Calculated properties

r2SCAN on HSE06 geometries gives O_i in 4H-carborundum (4H polytype, charge +1, spin 1/2, about Cs symmetry, nucleus: C with 1 O at 1.39 Å and 2 Si at 1.81 Å, with the most spin) (remark: in a test radical the isotropic part was over 25% off the all-electron value) an isotropic ¹³C hyperfine coupling constant of 130 MHz and a b(¹³C) (where A∥ = a + 2b) of 72.3 MHz.